Simulation summary

Ti2ZrRh (P4/mmm) by r²SCAN -> mean density of states in a window of roughly ±0.2 eV centred on E_F 1.027 states/eV per atom, mean Fermi velocity ⟨v_F⟩ 2.789 10⁵ m/s
Ge7C (Pm) by LDA (VWN) -> mean density of states in a window of roughly ±0.2 eV centred on E_F 0.105 states/eV per atom
NbBS (R-3m), on the lattice of NbBSe by r²SCAN+D3(BJ)-ATM -> mean density of states in a window of roughly ±0.2 eV centred on E_F 0.176 states/eV per atom
TiAuZnAl (Pmmm) by MS-B86bl -> mean density of states in a window of roughly ±0.2 eV centred on E_F 0.529 states/eV per atom, mean Fermi velocity ⟨v_F⟩ 4.688 10⁵ m/s
Ba2N2H (C2/c), +2% biaxial strain in the (001) plane by vdW-DF2 -> mean density of states in a window of roughly ±0.2 eV centred on E_F 0.487 states/eV per atom, strain energy 2.221 meV per atom, direction-averaged in-plane stress σ_ip (positive for tension) 0.664 GPa
GaPbS (R-3m) by rev-vdW-DF2 -> mean density of states in a window of roughly ±0.2 eV centred on E_F 0.581 states/eV per atom
SrRuIrSe6 (P312) by WC -> mean density of states in a window of roughly ±0.2 eV centred on E_F 0.461 states/eV per atom
Zr2CS MAX phase (P63/mmc) by LDA -> mean density of states in a window of roughly ±0.2 eV centred on E_F 0.215 states/eV per atom